Calculated properties

r2SCAN meta-GGA gives an O atom (bonded to 1 In, 1 Ga and 1 Zn at 1.83 to 2.12 Å) in amorphous InGaZnO4 with a low mass density of 5.53 g cm⁻³ (defect-free, quenched sample 8) (remark: such values missed their lab check; a learned potential made the glass) a ¹⁷O quadrupolar coupling constant C_Q of 5.68 MHz and an asymmetry η_Q of the quadrupole coupling tensor of 0.27.